We ran r2SCAN+rVV10 on a free-standing (001) film of 6 cation layers cut from polar orthorhombic (Pca21) HfO2 (polar axis c, 1×2 cell, with 2 × (OH⁻ added on the positive face and H⁺ added on the negative face), doped with 1 Al for Hf and 1 F for O per 52 Å² cell, dopants in the outermost cation layer at the polarization's positive face) (remark: this method missed its lab check) and found that its segregation energy E_seg relative to the slab centre (negative = favourable) is -1.358 eV per Al.
When a free-standing (-111) film of 6 cation layers cut from monoclinic (P21/c) ZrO2 (bare, doped with 1 Al for Zr and 1 interstitial H per 44 Å² cell, dopants in the outermost cation layer) is calculated with r2SCAN+rVV10 (remark: this method missed its lab check), the segregation energy E_seg relative to the slab centre (negative = favourable) is -1.223 eV per Al.